DFT results

Ru3Cu2 [P-3m1] by DFT (LDA) => magnetic moment 0.05 μB per atom
SrMn2O4 [Fddd], on the lattice of CaMn2O4 by WC => magnetic moment 0.00 μB per atom